First-principles data

TASK on r2SCAN geometries predicts that Mo-doped rutile GeO2 (P42/mnm) with 2.08% of the Ge sites substituted (7.5×10²⁰ cm⁻³) (periodic array of neutral dopants, at the undoped r2SCAN lattice, no spin-orbit coupling) (remark: not checked against measurements) has a computed mean energy of the lowest majority-spin impurity band in the gap (above the valence band edge) of 1.21 eV, a computed bottom of the lowest majority-spin impurity band in the gap (above the valence band edge) of 1.21 eV, a computed top of the lowest majority-spin impurity band in the gap (above the valence band edge) of 1.22 eV, a filling of the lowest majority-spin impurity band in the gap of 100 %, a share on Mo of the lowest majority-spin impurity band in the gap of 80 % and a share on Mo's neighbors of the lowest majority-spin impurity band in the gap of 7 %. PBEsol on HSE06 geometries predicts that a Ca–vacancy defect pair (CaGa–VN) in gallium nitride (charge +1, spin 1/2, about Cs symmetry, nucleus: Ga with 4 N at 1.92 to 1.98 Å, 3.02 Å from the atom with the most spin, mean of 2 alike) has a quadrupole coupling eQVzz/h of ⁶⁹Ga of 12.0 MHz and a net spin on the atom (in its Voronoi cell) of 0.005 electrons. r²SCAN gives Y migration by the vacancy mechanism in AuAl2 (Fm-3m) (on Al's site, paired with a vacancy of Al) (remark: not checked against measurements; may not be converged with the cell's size) a solute-vacancy binding energy (positive if they attract) of 0.70 eV. r²SCAN gives O-deficient site (V_O) with added H close to the a-ZrO2/a-SiO2 interface (1.2 Å into the amorphous ZrO2 from interface 1) (remark: one site in one model; one charge is only metastable; the passivant doesn't stay bonded at the defect; includes a wider rearrangement of the stack; an unsure charge correction; its depth differs with its charge; the same calculation in HSE06 missed its lab check) a transition level above valence band of amorphous ZrO2 (+3/+2) of 4.29 eV.